Calculated properties

With r²SCAN+rVV10, we obtain for C9H9Br3 in P-1 an average C Bader charge of -0.02 e, an average H Bader charge of 0.05 e and an average Br Bader charge of -0.09 e.

Calculations on Sr2MgPt4Al3 in P-4m2 with r2SCAN yield an average Sr Bader charge of 1.42 e, an average Mg Bader charge of 1.54 e, an average Pt Bader charge of -2.42 e and an average Al Bader charge of 1.77 e.